DFT results

Crystal, Space group, System, Method, Result
Ba3ZrTi2O9, Pmm2, -, DFT (PBE), length of lattice vector a 4.098 angstrom; cell length b 12.15 angstrom; unit-cell parameter c 4.209 angstrom; ρ 5.886 g/cm3; mean nearest-neighbour (NN) spacing 2.129 angstrom
Fe5PtNi4 intermetallic, No. 123, -, DFT (PBEsol), length of lattice vector a 2.543 angstrom; unit-cell parameter c 17.62 angstrom; ρ 10.34 g/cm3; mean nearest-neighbour (NN) spacing 2.489 angstrom
NiAgCuAl intermetallic, No. 216, -, DFT (PBE), length of lattice vector a 6.026 angstrom; ρ 7.804 g/cm3; mean nearest-neighbour (NN) spacing 2.609 angstrom
Be3Cu, C2/m, -1% biaxial strain in the (010) plane, DFT-LDA, length of lattice vector a 7.774 angstrom; cell length b 2.694 angstrom; unit-cell parameter c 7.037 angstrom; ρ 4.514 g/cm3; mean nearest-neighbour (NN) spacing 2.187 angstrom; shortest Cu–neighbor distance in the first coordination shell 2.230 angstrom